DFT results

At the HSE level, Gd3Sc2Ga3O12 [Ia-3d] shows a calculated smallest valence-to-conduction band separation at the same k-point of 5.36 eV and a calculated band gap in the presence of spin-orbit coupling of 5.32 eV. Experiment gives it a band gap of 6.4 eV (garnet, 298 K).
According to r²SCAN+U, Fe8Sr8O23 [No. 139] has a G-modulus of 88 GPa and an elastic modulus of 223 GPa.
At the r²SCAN level, Hg2PmTe [No. 63] shows a r2SCAN electron-phonon resistivity at room temperature in the lowest-resistivity direction of 41.98 uOhm cm, a resistivity anisotropy ρ_max/ρ_min (r2SCAN) of 4.06, a ρph(77 K) from Ziman's formula with r2SCAN of 13.54 uOhm cm, a r2SCAN phonon-limited TCR at room temperature of 0.338 % per K, an electron transport lifetime τtr at room temperature (Drude model, r2SCAN) of 5.5 fs and a r2SCAN plasma frequency of 3.95 eV.
According to r²SCAN, Na3Si3N5 [No. 2] has a V/N of 11.8 Å^3/atom.